{"formula": "L12 ZrRh3", "sg": "Pm-3m", "case": "Na substituting for Zr, 1 in 8", "xc": "HSE", "density of states N(E) averaged over approximately EF ± 0.4 eV [states/eV per atom]": 0.610}
{"formula": "Ga2IrTi5", "sg": "No. 139", "case": "neutral missing Ga atom (v_Ga), cell size N_atoms = 32", "xc": "MGGAC", "density of states N(E) averaged over approximately EF ± 0.4 eV [states/eV per atom]": 0.806}
{"formula": "rock-salt manganese mononitride", "case": "H substitutional on N (H_N), 1-in-16 replacement", "xc": "GGA-PBEsol", "remark": "not the ground state", "density of states N(E) averaged over approximately EF ± 0.4 eV [states/eV per atom]": 0.605, "spin polarisation in the vicinity of the Fermi level [%]": -16.70, "net magnetic moment of the simulation cell (spin only) [μB]": 40.82, "largest local spin magnetic moment μ_spin [μB]": 2.402}
{"formula": "Pd3ZrGe2", "sg": "No. 26", "case": "Hf substitutional on Zr (Hf_Zr), 1-in-4 replacement", "xc": "GGA-PBEsol", "density of states N(E) averaged over approximately EF ± 0.4 eV [states/eV per atom]": 0.561}
{"formula": "W4Ta3N7", "sg": "No. 187", "xc": "DFT-LDA", "density of states N(E) averaged over approximately EF ± 0.4 eV [states/eV per atom]": 0.415}
{"formula": "Sn2Si6C2Ge5P", "sg": "No. 8", "case": "long dopant–dopant distance", "xc": "DFT-LDA", "density of states N(E) averaged over approximately EF ± 0.4 eV [states/eV per atom]": 0.176}
{"formula": "TiHfSc14", "sg": "No. 38", "case": "neutral C in an interstitial position (C_i), cell size N_atoms = 32", "xc": "WC", "density of states N(E) averaged over approximately EF ± 0.4 eV [states/eV per atom]": 1.607}
{"formula": "Ag5Au5Ba2", "sg": "No. 47", "case": "Ca substitutional on Ba (Ca_Ba) (next to 12 Ag and 6 Au), 1-in-4 replacement", "xc": "r²SCAN+SOC", "density of states N(E) averaged over approximately EF ± 0.4 eV [states/eV per atom]": 0.357}